First-principles data

At the HSE06 on r2SCAN geometries level, an O vacancy (charge +1) in amorphous Ga-Zn oxide (Ga:Zn = 2:1) (remark: not checked against measurements; a learned potential made the glass; such forms are almost never the stable ones; some sites may ionize in a larger cell) shows a standard deviation of the full EPR spectrum due to In, Ga and H hyperfine coupling, averaged over 33 sites of 83.1 mT, a SD of the complete ESR hyperfine pattern from In, Ga and H (minimum of 33 sites) of 3.7 mT, a maximum standard deviation of the full EPR spectrum due to In, Ga and H hyperfine coupling among 33 sites of 137.9 mT and a 1σ scatter over 33 sites in the square root of the second central moment of the full ESR spectrum from In, Ga and H hyperfine splittings of 31.5 mT. According to r²SCAN, an O vacancy with one H 3.6 Å away (charge 0; as H on metal; the missing O was bonded to 2 In and 2 Zn; the metals nearest to the vacant site are In at 1.9 Å, In at 2.2 Å, Zn at 2.3 Å, Zn at 2.5 Å and In at 3.5 Å) in amorphous indium gallium zinc oxide with an atomic ratio of In:Ga:Zn = 1:1:4 (remark: not checked against measurements; a learned potential made the glass; it may ionize in a larger cell; this form is never the stable one in HSE06) has an RMS field spread σB of the whole In, Ga and H EPR hyperfine pattern about its center of gravity of 261.9 mT, an overall ESR hyperfine broadening from In, Ga and H nuclei (standard deviation σ, single dominant nucleus excluded) of 101.5 mT and a spin participation ratio (as a fraction of a cell of about 160 atoms) of 0.059. According to r²SCAN, an O vacancy with one H 2.1 Å away (charge 0; as H on metal; the missing O was bonded to 1 In, 1 Ga and 2 Zn; the metals nearest to the vacant site are Zn at 1.6 Å, Zn at 1.9 Å, In at 2.2 Å, Ga at 3.0 Å and Ga at 3.5 Å) in amorphous indium gallium zinc oxide with an atomic ratio of In:Ga:Zn = 1:1:2 (remark: not checked against measurements; a learned potential made the glass; it may ionize in a larger cell; this form is never the stable one in HSE06) has an RMS field spread σB of the whole In, Ga and H EPR hyperfine pattern about its center of gravity of 27.0 mT, an overall ESR hyperfine broadening from In, Ga and H nuclei (standard deviation σ, single dominant nucleus excluded) of 16.7 mT and a spin participation ratio (as a fraction of a cell of about 160 atoms) of 0.072. At the r²SCAN level, an O vacancy (charge +1) in amorphous Ga-Zn oxide (Ga:Zn = 1:1) (remark: not checked against measurements; a learned potential made the glass; such forms are almost never the stable ones; some sites may ionize in a larger cell; some sites aren't minima in HSE06) shows a standard deviation of the full EPR spectrum due to In, Ga and H hyperfine coupling, averaged over 37 sites of 66.0 mT, a SD of the complete ESR hyperfine pattern from In, Ga and H (minimum of 37 sites) of 2.7 mT, a maximum standard deviation of the full EPR spectrum due to In, Ga and H hyperfine coupling among 37 sites of 166.9 mT and a 1σ scatter over 37 sites in the square root of the second central moment of the full ESR spectrum from In, Ga and H hyperfine splittings of 42.6 mT.